Computed values

According to HSE06, the (100) surface of Cu2ZnAl2 (Pmmn) (4.1 Å film) (remark: doubtful) has a density of states within about 0.2 eV of the Fermi level of 0.355 states/eV per atom.
At the HSE06 level, the (112̄0) surface plane of Hf₂TiVN₄ (No. 166) (4.6 Å film) shows a density of states within about 0.2 eV of the Fermi level of 0.396 states/eV per atom.
At the r2SCAN level, an ultrathin sheet of Zr₂VS₄Te₂ (No. 8) (2 layers) shows a density of states within about 0.2 eV of the Fermi level of 0.340 states/eV per atom, a spin polarisation near the Fermi level of 65.01 % and a largest spin moment on one atom of 1.518 μB.
According to PBEsol, the (110) surface of MoRh2Al (P4/mmm) (7.9 Å film) has a density of states within about 0.2 eV of the Fermi level of 0.805 states/eV per atom.
According to vdW-DF3-opt1, the (0001) surface plane of Mn (No. 194) (4.0 Å film) has a density of states within about 0.2 eV of the Fermi level of 1.324 states/eV per atom.
According to PBEsol, the (001) surface plane of Ru₂CuAl₃ (No. 51) (12.6 Å film) has a density of states within about 0.2 eV of the Fermi level of 0.642 states/eV per atom.
According to PBEsol, the (101̄0) surface plane of Y₃Ag₃Si₂Ge (No. 189) (18.1 Å film) has a density of states within about 0.2 eV of the Fermi level of 0.247 states/eV per atom.
According to r2SCAN, an ultrathin sheet of Nb₂CSe₂ (No. 164) (1 layer) has a density of states within about 0.2 eV of the Fermi level of 0.184 states/eV per atom.
At the PBEsol level, the (0001) surface plane of Ag₂Cu₃ (No. 166) (10.7 Å film) shows a density of states within about 0.2 eV of the Fermi level of 0.295 states/eV per atom.
At the r2SCAN+SOC level, the (110) surface of MgHf2Zr (P4mm) (8.8 Å film) shows a density of states within about 0.2 eV of the Fermi level of 0.952 states/eV per atom.
At the HSE03+SOC level, TaPtZn₂ (No. 99) shows a density of states within about 0.2 eV of the Fermi level of 0.238 states/eV per atom and a mean Fermi velocity of 6.798 10⁵ m/s.
At the r2SCAN level, the (100) surface plane of HfNb₂N (No. 129) (9.7 Å film) shows a density of states within about 0.2 eV of the Fermi level of 0.782 states/eV per atom.
According to HSE06+D3(BJ), an ultrathin sheet of NbTi₂Mo₂S₁₀ (No. 8) (2 layers) has a density of states within about 0.2 eV of the Fermi level of 0.319 states/eV per atom.
At the r2SCAN+SOC level, RhInBi (No. 216) shows a density of states within about 0.2 eV of the Fermi level of 0.397 states/eV per atom and a mean Fermi velocity of 7.028 10⁵ m/s.
According to HISS+SOC, the (001) surface plane of Ba₂Sr₃Ca₄ (No. 12) (8.6 Å film) has a density of states within about 0.2 eV of the Fermi level of 1.211 states/eV per atom.
According to r2SCAN+rVV10, the (110) surface plane of VWPd₄ (No. 123) (7.7 Å film) has a density of states within about 0.2 eV of the Fermi level of 0.921 states/eV per atom.
At the GAM level, the (112̄0) surface plane of TiGe₂ (No. 180) (10.6 Å film) shows a density of states within about 0.2 eV of the Fermi level of 0.651 states/eV per atom.
According to r2SCAN, a (010)-oriented film of MnB₄ (about 11 Å thick) (remark: doubtful) has a density of states within about 0.2 eV of the Fermi level of 0.181 states/eV per atom.
According to AM05, a (110)-oriented film of ZrNi₂Ga (about 8 Å thick) has a density of states within about 0.2 eV of the Fermi level of 0.598 states/eV per atom.
At the LDA level, the (100) surface of BaMg5Ga2 (Immm) (11.2 Å film) shows a density of states within about 0.2 eV of the Fermi level of 0.549 states/eV per atom.
At the PBEsol level, the (100) surface plane of YbCuSb₂ (No. 129) (12.9 Å film) shows a density of states within about 0.2 eV of the Fermi level of 1.125 states/eV per atom.
At the LDA level, the (001) surface of Zr2RhNi6 (C2/m) (12.0 Å film) shows a density of states within about 0.2 eV of the Fermi level of 1.241 states/eV per atom.
According to WC, the (100) surface of LaRhGeO (P4/nmm) (4.1 Å film) (remark: doubtful: the k-mesh, or the interpolation on it, may be too coarse) has a density of states within about 0.2 eV of the Fermi level of 0.153 states/eV per atom.
At the v2-sregTM level, the (100) surface plane of Hf₄GeSi (No. 97) (13.1 Å film) shows a density of states within about 0.2 eV of the Fermi level of 0.612 states/eV per atom.